{"compound": "Si0.5Ge0.5(100)-(2×1), with one H on each dimer atom, after adsorbing 0.8 O per nm²", "system": "reaction 1/2 O2(g) → O(surface), 1.23 nm² cell", "method": "HSE06//r²SCAN+rVV10", "remark": "r2SCAN+rVV10 missed its lab check on metals; a rebuilt layer, which a real surface needn't reach; one random arrangement of the alloy", "integral reaction energy at this coverage, averaged from zero coverage [eV]": -3.41}
{"compound": "initially bare Cu(110), after adsorbing 8.4 N per nm²", "system": "reaction N(g) → N(surface), 0.72 nm² cell", "method": "RPBE//r²SCAN+rVV10", "remark": "r2SCAN+rVV10 missed its lab check; a rebuilt layer, which a real surface needn't reach", "integral reaction energy at this coverage, averaged from zero coverage [eV]": -3.98}
{"compound": "MoS2 monolayer with F on 5.7 S sites per nm²", "system": "reaction S(surface) + HF(g) + 1/2 H2(g) → F(surface) + H2S(g), cell area 1.40 nm²", "method": "r²SCAN+rVV10", "remark": "not checked against measurements; a rebuilt layer, which a real surface needn't reach", "integral reaction energy at this coverage, averaged from zero coverage [eV]": 1.51, "coverage-averaged reaction energy, 2.9 nm⁻² → this coverage [eV]": 1.05}
{"compound": "Br-covered Ir(111) at a coverage of 5.2 Br atoms/nm², starting from the clean surface", "system": "reaction HBr(g) → Br(surface) + 1/2 H2(g), cell area 0.76 nm²", "method": "RPBE//r²SCAN+rVV10", "remark": "r2SCAN+rVV10 missed its lab check", "integral reaction energy at this coverage, averaged from zero coverage [eV]": -0.65}
{"compound": "HCl-covered AlN(10-10) (3.2 HCl/nm², initially bare)", "system": "reaction HCl(g) → HCl(surface, split or whole), cell area 0.93 nm²", "method": "r²SCAN+rVV10", "remark": "not checked against measurements", "integral reaction energy at this coverage, averaged from zero coverage [eV]": -3.55, "coverage-averaged reaction energy, 2.2 nm⁻² → this coverage [eV]": -3.24}
{"compound": "O-covered Al(111) at a coverage of 3.6 O atoms/nm², starting from the clean surface", "system": "reaction 1/2 O2(g) → O(surface), cell area 0.83 nm²", "method": "r²SCAN+rVV10", "remark": "this method missed its lab check", "integral reaction energy at this coverage, averaged from zero coverage [eV]": -4.79, "coverage-averaged reaction energy, 1.2 nm⁻² → this coverage [eV]": -4.90}
{"compound": "rearranged form of amorphous Si3N4 with F and NH, after replacing 1.7 N per nm² by 3 F each", "system": "reaction N(surface) + 3/2 F2(g) → 3 F(surface) + 1/2 N2(g), cell area 1.16 nm²", "method": "rev-vdW-DF2//r²SCAN+rVV10", "remark": "not checked against measurements; a rebuilt layer, which a real surface needn't reach; its edge-sharing tetrahedra may be unusually reactive; one patch of a glass that a learned potential made", "integral reaction energy at this coverage, averaged from zero coverage [eV]": -11.26}
{"compound": "hydroxylated m-HfO2(-111) [2.3 terminal + 2.3 bridging OH nm⁻², 1.5 OH nm⁻² → F]", "system": "reaction OH(surface) + HF(g) → F(surface) + H2O(g), cell area 1.31 nm²", "method": "RPBE//r²SCAN+rVV10", "remark": "not checked against measurements", "integral reaction energy at this coverage, averaged from zero coverage [eV]": -0.60, "coverage-averaged reaction energy, 0.8 nm⁻² → this coverage [eV]": -0.55}
{"compound": "bare InP(110) following hydrogen adsorption, 4.1 × 10¹⁴ cm⁻² H added", "system": "reaction 1/2 H2(g) → H(surface), cell area 1.47 nm²", "method": "HSE06//r²SCAN+rVV10", "remark": "r2SCAN+rVV10 missed its lab check on metals", "integral reaction energy at this coverage, averaged from zero coverage [eV]": -0.20, "coverage-averaged reaction energy, 2.7 nm⁻² → this coverage [eV]": -0.27}
{"compound": "Cl-adsorbed Si(100) (θ = 5.1 Cl/nm², clean starting surface: p(2×2), buckled dimers)", "system": "reaction Cl(g) → Cl(surface), cell area 1.18 nm²", "method": "RPBE//r²SCAN+rVV10", "remark": "r2SCAN+rVV10 missed its lab check on metals", "integral reaction energy at this coverage, averaged from zero coverage [eV]": -3.66}
{"compound": "initially clean m-ZrO2(-111) with substitutional S_O at an areal density of 1.5 nm⁻²", "system": "reaction O(surface) + H2S(g) → S(surface) + H2O(g), cell area 1.33 nm²", "method": "HSE06//r²SCAN+rVV10", "remark": "not checked against measurements", "integral reaction energy at this coverage, averaged from zero coverage [eV]": -0.47, "coverage-averaged reaction energy, 0.8 nm⁻² → this coverage [eV]": -0.39}
{"compound": "rearranged form of amorphous InGaZnO4 with OH, after adsorbing 3.4 HF per nm²", "system": "reaction HF(g) → HF(surface, split or whole), 1.16 nm² cell", "method": "RPBE//r²SCAN+rVV10", "remark": "not checked against measurements; a rebuilt layer, which a real surface needn't reach; one patch of a glass that a learned potential made", "integral reaction energy at this coverage, averaged from zero coverage [eV]": -0.75, "coverage-averaged reaction energy, 1.7 nm⁻² → this coverage [eV]": -0.40}